First-principles data

LiCd2GaS4 [I-42m] | DFT-r2SCAN | E_form: -1.02 eV atom⁻¹
Li6SbAs [P4/mmm], (1+1) SL | DFT-PBEsol | E_form: -0.66 eV atom⁻¹
Ti2RhPdGa2 [P-6m2] | DFT-HSE06 (remark: doubtful: it includes the strain energy of another functional's geometry) | E_form: -0.83 eV atom⁻¹
CaS3 (calcium trisulfide) [Aea2] | BEEF-vdW | E_form: -1.08 eV atom⁻¹
Hg4AsP7 [P1] | PET-OMat-S (machine-learned potential) | E_form: 0.06 eV atom⁻¹
Sc2Se3 (scandium(III) selenide) [Pnma] | DFT-HSE06 | E_form: -1.81 eV atom⁻¹
Hf2Ru [P4/mmm] | MACE-MPA-0 (machine-learned potential) | E_form: -0.51 eV atom⁻¹
CrCu2Pd [P4/mmm] | DFT-HSE06 | E_form: -0.11 eV atom⁻¹
InGa4P5 [I-4m2] | DFT-PBEsol | E_form: -0.35 eV atom⁻¹
TaNb2Ru3Ni3Cu3 [P-1] | SevenNet-0 (machine-learned potential) (remark: doubtful: it relaxed to a cell whose proportions differ from the given one's by over 8%) | E_form: -0.05 eV atom⁻¹
Cd3Zn2S5 [I-4m2] | PET-OMAD-S (machine-learned potential) | E_form: -0.70 eV atom⁻¹
ε-indium monoselenide | PET-OMAD-S+D3(BJ) (machine-learned potential) | E_form: -0.43 eV atom⁻¹; vs expt.: InSe (phase not stated): formation enthalpy = -28.2 kcal/mol, or -0.611 eV/atom (298 K, combustion calorimetry)